an unsupported 6-cation-layer ZrO2 (001) slab cleaved from the tetragonal P42/nmc phase (indices defined for lattice constants 3.6, 3.6, 5.2 Å, nothing adsorbed) was studied in r2SCAN on r2SCAN+rVV10 geometries (remark: not checked against measurements; it may have no barrier to the lower form; only metastable), where its E_surf (mean of both faces) equals 1.39 J/m2, its E_rel (reference: bulk monoclinic P21/c) equals 452.0 meV per cation and its absolute electrostatic potential energy difference between the vacuum regions on either side of the slab equals 0.00 eV.